trigonal Hf3GeSn2 (No. 156) / PBEsol / formation energy 0.42 eV/atom
cubic V6SnPb intermetallic (No. 200) / PBEsol / formation energy 0.04 eV/atom
monoclinic BaFe2P4O14 (No. 15) / PBEsol (remark: not the ground state) / formation energy -2.18 eV/atom
tetragonal W4NbMo5 intermetallic (No. 123) / HSE06 (remark: doubtful: it includes the strain energy of another functional's geometry) / formation energy -0.06 eV/atom
rhombohedral rubidium gold fluoride RbAuF6 (No. 148) / r2SCAN / formation energy -1.69 eV/atom
Au2CdSiSe3Te (Cm) / r2SCAN / formation energy -0.25 eV/atom
ScICl (P1), P1 order / rev-vdW-DF2 / formation energy -1.75 eV/atom
monoclinic TeAsBr (No. 12) / r²SCAN+D3(BJ) / formation energy -0.32 eV/atom
tetragonal Sc5Co4In intermetallic (No. 123) / PBEsol / formation energy -0.39 eV/atom
monoclinic In3GaAl2Sb5P (No. 8) / MS0 / formation energy -0.20 eV/atom
rhombohedral strontium osmium bismuth oxide Sr2OsBiO6 (No. 148) / r2SCAN / formation energy -2.04 eV/atom
orthorhombic Ti2NbCu3 intermetallic (No. 38) / PET-OMat-S (machine-learned potential) / formation energy 0.08 eV/atom